transition-state theory on optB88-vdW//r²SCAN+rVV10 predicts that the reaction ZrCp(NMe2)3 → C11H22N3Zr* + H* (by C-H scission; ZrCp(NMe2)3 = (cyclopentadienyl)tris(dimethylamido)zirconium) at a full inhibitor layer of butanethiol (bound by BuSH → C4H9S* + ½ H2; 6.1 per nm²), less one molecule per cell, on clean W(110) surface (1.48 nm² cell, gas at 10 Pa) (remark: not checked against measurements; from a constrained structure, not a true saddle; the final products' energy is unknown; the reference layer relaxed to a lower form; with estimated vibrations) has a log10 of the net rate per site in s⁻¹, ignoring competing reactions (150 °C) of -57.8, a log10 of the net rate per site in s⁻¹, ignoring competing reactions (250 °C) of -48.2 and a log10 of the net rate per site in s⁻¹, ignoring competing reactions (350 °C) of -41.6.

transition-state theory on optB88-vdW//r²SCAN+rVV10 gives the reaction CH3S* + H2 → MeSH + H* at a full inhibitor layer of methanethiol (bound by MeSH → CH3S* + ½ H2; 6.3 per nm²) on clean Ru(0001) surface (1.57 nm² cell, gas at 10 Pa) (remark: r2SCAN+rVV10 missed its lab check on layers' densities and losses; the loss may only thin the layer) a log10 of the net rate per site in s⁻¹, ignoring competing reactions (150 °C) of -11.6, a log10 of the net rate per site in s⁻¹, ignoring competing reactions (250 °C) of -8.0, a log10 of the net rate per site in s⁻¹, ignoring competing reactions (350 °C) of -5.6 and a log10 of the net rate per site in s⁻¹, ignoring competing reactions (450 °C) of -3.9.

transition-state theory on rev-vdW-DF2//r²SCAN+rVV10 predicts that the reaction O-H* + LaCp3 → O-La(C5H5)2* + CpH (LaCp3 = tris(cyclopentadienyl)lanthanum) at a full inhibitor layer of butanethiol (bound by BuSH + OH* → C4H9S* + H2O; 3.3 per nm²), less one molecule per cell, on amorphous HfO2 surface with an OH density of 6.7 nm⁻² (1.19 nm² cell, gas at 10 Pa) (remark: not checked against measurements; one patch of a glass that a learned potential made; with estimated vibrations) has a log10 of the net rate per site in s⁻¹, ignoring competing reactions (150 °C) of 4.0, a log10 of the net rate per site in s⁻¹, ignoring competing reactions (250 °C) of 3.5 and a log10 of the net rate per site in s⁻¹, ignoring competing reactions (350 °C) of 2.7.

transition-state theory on r²SCAN+rVV10 gives the reaction CoCp(CO)2 → C7H4CoO2* + H* (by C-H scission; CoCp(CO)2 = dicarbonyl(cyclopentadienyl)cobalt) on clean Cu(111) surface (0.88 nm² cell, gas at 10 Pa) (remark: this method missed its lab check on sticking probabilities; a structure isn't fully relaxed; assumes that the H is carried off) a log10 of the net rate per site in s⁻¹, ignoring competing reactions (150 °C) of 0.2, a log10 of the net rate per site in s⁻¹, ignoring competing reactions (250 °C) of 1.5, a log10 of the net rate per site in s⁻¹, ignoring competing reactions (350 °C) of 1.3 and a log10 of the net rate per site in s⁻¹, ignoring competing reactions (450 °C) of 1.1.

transition-state theory on rev-vdW-DF2//r²SCAN+rVV10 predicts that the reaction Ru(dmbd)(CO)2* + H2 → Ru(dmbd)(CO)2(H2) (which leaves the surface) on wurtzite CoO(0001) with 5.7 bridging OH per nm² (a model of cobalt's native oxide), carrying the product of Ru(dmbd)(CO)3 → Ru(dmbd)(CO)2* + CO (1.40 nm² cell, gas at 10 Pa) (remark: not checked against measurements; its electronic state is in doubt; other bonds change too; this method nearly closes the oxide's gap) has a log10 of the net rate per site in s⁻¹, ignoring competing reactions (150 °C) of -8.8, a log10 of the net rate per site in s⁻¹, ignoring competing reactions (250 °C) of -6.5, a log10 of the net rate per site in s⁻¹, ignoring competing reactions (350 °C) of -4.9 and a log10 of the net rate per site in s⁻¹, ignoring competing reactions (450 °C) of -3.7.

transition-state theory on r²SCAN+rVV10 gives the reaction [C2H5O]* + Ru(EtCp)2 → EtCp* + [C2H5O]Ru(EtCp) (Ru(EtCp)2 = bis(ethylcyclopentadienyl)ruthenium) at a full inhibitor layer of ethanol (bound by EtOH + OH* → C2H5O* + H2O; 3.4 per nm²), less one molecule per cell, on Mo native oxide, modeled as a-MoO3 with 4.1 OH/nm² (1.46 nm² cell, gas at 10 Pa) (remark: not checked against measurements; no saddle was found; one patch of a glass that a learned potential made; the adsorbed precursor is ionized, so this holds only at about one per cell; the products lie above the transition state; with estimated vibrations) a log10 of the net rate per site in s⁻¹, ignoring competing reactions (150 °C) of -23.8, a log10 of the net rate per site in s⁻¹, ignoring competing reactions (250 °C) of -18.5 and a log10 of the net rate per site in s⁻¹, ignoring competing reactions (350 °C) of -15.0.

transition-state theory on r²SCAN+rVV10 predicts that the reaction Hf(NMe2)4 → C8H23HfN4* + H* (by C-H scission; Hf(NMe2)4 = tetrakis(dimethylamido)hafnium) at a full inhibitor layer of butanethiol (bound by BuSH → C4H9S* + ½ H2; 7.0 per nm²), less one molecule per cell, on bare Rh(111) (0.99 nm² cell, gas at 10 Pa) (remark: not checked against measurements; a surface atom is drawn up, over an unknown barrier; from a constrained structure, not a true saddle; r2SCAN+rVV10's magnetism here may be an artefact; the final products' energy is unknown; the reference layer relaxed to a lower form; with estimated vibrations) has a log10 of the net rate per site in s⁻¹, ignoring competing reactions (150 °C) of -47.9, a log10 of the net rate per site in s⁻¹, ignoring competing reactions (250 °C) of -40.1 and a log10 of the net rate per site in s⁻¹, ignoring competing reactions (350 °C) of -34.7.

transition-state theory on optB88-vdW//r²SCAN+rVV10 gives the reaction O-H* + Ru(tmm)(CO)3 → O-Ru(CO)3(tmm·H)* (Ru(tmm)(CO)3 = tricarbonyl(trimethylenemethane)ruthenium) at a full inhibitor layer of (dimethylamino)trimethylsilane (bound by SiMe3(NMe2) + H* → SiC3H9* + C2H7N; 2.5 per nm²) on α-cristobalite SiO2(101) surface with a single-silanol density of 4.9 nm⁻² (1.63 nm² cell, gas at 10 Pa) (remark: not checked against measurements; from a constrained structure, not a true saddle; the product can fall back, so it assumes a further step that takes 1 s; with estimated vibrations) a log10 of the net rate per site in s⁻¹, ignoring competing reactions (150 °C) of -24.4, a log10 of the net rate per site in s⁻¹, ignoring competing reactions (250 °C) of -22.4 and a log10 of the net rate per site in s⁻¹, ignoring competing reactions (350 °C) of -21.0.

transition-state theory on r²SCAN+rVV10 predicts that the reaction Mo(CO)2(NO)* + H2 → Mo(CO)(NO)(H2)* + CO on β-Si3N4(0001) with 6.0 OH and 6.0 NH per nm², carrying the product of O-H* + Mo(MeCp)(CO)2(NO) → O-Mo(CO)2(NO)* + MeCpH (1.50 nm² cell, gas at 10 Pa) (remark: not checked against measurements; a higher saddle may lie on the way; the precursor's own reaction is doubtful; the saddle may be that of another motion; the slab has a lower form) has a log10 of the net rate per site in s⁻¹, ignoring competing reactions (150 °C) of -10.1, a log10 of the net rate per site in s⁻¹, ignoring competing reactions (250 °C) of -7.4, a log10 of the net rate per site in s⁻¹, ignoring competing reactions (350 °C) of -5.6 and a log10 of the net rate per site in s⁻¹, ignoring competing reactions (450 °C) of -4.2.

transition-state theory on r²SCAN+rVV10 gives the reaction O-H* + MoCl5 → O-MoCl4* + HCl at a full inhibitor layer of acetic acid (bound by AcOH + OH* → C2H3O2* + H2O; 3.4 per nm²), less one molecule per cell, on amorphous WO3 with 4.1 OH per nm² (a model of tungsten's native oxide) (1.46 nm² cell, gas at 10 Pa) (remark: not checked against measurements; a product has no bond to the surface, and might desorb; an unconfirmed saddle; may be too low, as electrons probably enter the slab's coarsely sampled conduction band; one patch of a glass that a learned potential made; with estimated vibrations) a log10 of the net rate per site in s⁻¹, ignoring competing reactions (250 °C) of -4.2, a log10 of the net rate per site in s⁻¹, ignoring competing reactions (400 °C) of -3.4 and a log10 of the net rate per site in s⁻¹, ignoring competing reactions (550 °C) of -2.8.

transition-state theory on rev-vdW-DF2//r²SCAN+rVV10 gives the reaction [C3H4F3S]* + Ru(tmm)(CO)3 → [C3H4F3S]Ru(tmm)(CO)2* + CO (Ru(tmm)(CO)3 = tricarbonyl(trimethylenemethane)ruthenium) at a full inhibitor layer of CF3C2H4SH (bound by CF3C2H4SH → C3H4SF3* + ½ H2; 5.6 per nm²) on clean (100)-oriented TiN surface (1.78 nm² cell, gas at 10 Pa) (remark: not checked against measurements; from a constrained structure, not a true saddle; the final products' energy is unknown; with estimated vibrations) a log10 of the net rate per site in s⁻¹, ignoring competing reactions (150 °C) of -100.6, a log10 of the net rate per site in s⁻¹, ignoring competing reactions (250 °C) of -81.9 and a log10 of the net rate per site in s⁻¹, ignoring competing reactions (350 °C) of -69.1.

transition-state theory on rev-vdW-DF2//r²SCAN+rVV10 predicts that the reaction Ru(tmm)(CO)3 → Ru(tmm)(CO)2* + CO (Ru(tmm)(CO)3 = tricarbonyl(trimethylenemethane)ruthenium) on rutile SnO2(110) bearing 4.7 on-top (terminal) OH and 4.7 bridging OH per square nanometre (1.29 nm² cell, gas at 10 Pa) (remark: this method missed its lab check on sticking probabilities; sensitive to the slab's thickness; with estimated vibrations) has a log10 of the net rate per site in s⁻¹, ignoring competing reactions (150 °C) of -14.6, a log10 of the net rate per site in s⁻¹, ignoring competing reactions (250 °C) of -11.8, a log10 of the net rate per site in s⁻¹, ignoring competing reactions (350 °C) of -9.8 and a log10 of the net rate per site in s⁻¹, ignoring competing reactions (450 °C) of -8.4.